Simulation summary

Task: estimate the r²SCAN result for Fe2AlSi [Fm-3m].
Answer: g(EF) 0.63 per eV per atom

Task: estimate the r²SCAN result for Ge₂NbSc₂Ti [P4̄m2].
Answer: V/N 18.7 Å^3/atom

Q: What does r²SCAN give for AuHf₂Nb [P4/mmm]?
A: The unscreened Drude plasma frequency ħω_p is 5.40 eV, the lowest bare plasma energy over all polarisations is 4.51 eV, the lowest plasmon excitation energy is 14.93 eV, the −ε1/ε2 at 633 nm is 0.15, the αs (opaque sample) is 39 % and the visible light transmittance of a 10 nm film is 27 %.

Q: What does r²SCAN give for Mg2Ag3Zn2 [C2/m]?
A: The real dielectric function ε1(633 nm) is -10 and the imaginary permittivity ε″ at 633 nm is 20.

Task: estimate the GW (G0W0@HSE06) result for As₂Ge₂Te₅ [P3̄m1].
Answer: theoretical minimum direct band gap 0.64 eV, spectral weight of the quasiparticle peak at the VBM 0.77, quasiparticle renormalization factor Z at the CBM 0.78, theoretical E_gap with SO coupling 0.43 eV and theoretical smallest direct gap including spin–orbit coupling (SOC) 0.49 eV

Task: estimate the r²SCAN result for AgHfSc [Cmcm].
Answer: worst-axis ρ0λ 25.7 ×10⁻¹⁶ Ω m²

Q: What does r²SCAN+rVV10 shifted to the HSE06 gap give for AgCl₄Ga [P4̄2c]?
A: The ordinary-ray index of refraction at a wavelength of 589 nm is 1.75 and the refractive index along the c axis at 589 nm is 1.77.

Task: estimate the r²SCAN+rVV10 result for Ag₂BaBi₂Ca [P3̄m1].
Answer: barium 5p occupation number per atom 6.0, occupied Ba 5p band center relative to the Fermi level -14.41 eV, silver 4d occupation number per atom 9.9, occupied Ag 4d band center relative to the Fermi level -5.36 eV, bismuth 6s occupation number per atom 1.8 and occupied Bi 6s band center relative to the Fermi level -11.31 eV

Q: What does r²SCAN give for CdMg₂S₅Zn₂ [I4̄m2]?
A: The shortest Zn–S bond length is 2.36 Å, the shortest Mg–S bond length is 2.43 Å and the shortest Cd–S bond length is 2.53 Å.

Q: What does HSE give for Br₇Mg₂Tl₃ [Cmmm]?
A: The theoretical minimum direct band gap is 4.11 eV, the theoretical E_gap with SO coupling is 3.60 eV and the theoretical smallest direct gap including spin–orbit coupling (SOC) is 3.84 eV.

Q: What does r²SCAN give for CuNi₄ [I4/m]?
A: The logarithmic volume derivative of the magnetic moment is 0.91 and the bulk modulus under hydrostatic loading is 206 GPa.

Q: What does r²SCAN shifted to the HSE06 gap + SOC give for AlBiPd₂Zr₂ [I4̄2d]?
A: The refractive index n (λ → ∞) is 4.49, the electronic contribution to the dielectric constant is 20.1, the index of refraction n for 589 nm light is 5.25, the long-wavelength birefringence is 0.033, the birefringence Δn at 589 nm is 0.331 and the threshold energy for direct absorption of 1 per micrometer is 0.92 eV.

Q: What does r²SCAN give for Al₃Ca₂Cu₇ [P2/m]?
A: The imaginary part of the dielectric constant due to interband transitions at 0.5 eV is 95, the imaginary part of the dielectric constant due to interband transitions at 0.75 eV is 51, the imaginary part of the dielectric constant due to interband transitions at 1 eV is 29, the imaginary part of the dielectric constant due to interband transitions at 1.25 eV is 17, the imaginary part of the dielectric constant due to interband transitions at 1.5 eV is 11 and the imaginary part of the dielectric constant due to interband transitions at 2 eV is 6.7.

Q: What does r²SCAN+U give for BaCrF7 [P21/c]?
A: The elastic constant C11 is 55.5 GPa, the elastic constant C12 is 25.7 GPa, the elastic constant C13 is 30.2 GPa, the elastic constant C22 is 53.5 GPa, the elastic constant C23 is 23.7 GPa and the elastic constant C33 is 48.0 GPa.

Q: What does r²SCAN give for LiO₆TaY₂ [R3]?
A: The E_form is -3.38 eV/atom.

Task: estimate the r²SCAN result for CrIr₂Rh₅ [I4/mmm].
Answer: magnetic moment per atom 0.20 μ_B/atom

Task: estimate the r²SCAN result for Ir₂Nb₃Rh [P4/mmm].
Answer: unscreened Drude plasma frequency ħω_p 7.36 eV, lowest bare plasma energy over all polarisations 6.84 eV, lowest plasmon excitation energy 12.84 eV, αs (opaque sample) 35 %, visible light transmittance of a 10 nm film 12 % and width of the photon-energy range with hyperbolic dispersion 0.00 eV

Task: estimate the r²SCAN+rVV10 result for HgSb₂ [P3̄m1].
Answer: compression modulus 33 GPa

Q: What does HSE give for Mo₂O₉SbSm [C2/c] (remark: 4f levels left out)?
A: The theoretical minimum direct band gap is 4.30 eV, the theoretical E_gap with SO coupling is 4.25 eV and the theoretical smallest direct gap including spin–orbit coupling (SOC) is 4.29 eV.

Task: estimate the r²SCAN result for Ag₅S₄Y [Immm].
Answer: band gap pressure coefficient -1.5 meV/GPa, theoretical band gap volume deformation potential 0.10 eV, theoretical dE_g^dir/d ln V -2.52 eV and bulk modulus under hydrostatic loading 67.0 GPa

Q: What does r²SCAN give for Rh3Zn2Ge [Cmmm]?
A: The theoretical bandgap is 0.00 eV.

Task: estimate the r²SCAN+rVV10 result for Cl₃F₄Mn [P1̄].
Answer: E_form -1.68 eV/atom

Q: What does r²SCAN + SOC give for La₄O₄S₃ [Amm2]?
A: The valence-band spin-splitting energy is 0.00 meV, the spin splitting of the conduction band is 0.00 meV and the conduction-band spin-splitting coefficient α is 0.06 eV Å.

Task: estimate the r²SCAN result for ScAuZn4 [P6/mmm].
Answer: Sc 3d PDOS at EF (states/eV/Sc atom) 0.70, Au 5d PDOS at EF (states/eV/Au atom) 0.072 and Zn 3d PDOS at EF (states/eV/Zn atom) 0.006